Simulation summary

When Pt₂S₃Se₃Zr in P3m1 is calculated with rVV10, the lowest optical phonon at the zone centre (negative if imaginary) is 25.38 cm⁻¹.
When F₅GeSb in C2/c is calculated with HSE06 hybrid DFT, the calculated smallest direct gap is 3.693 eV.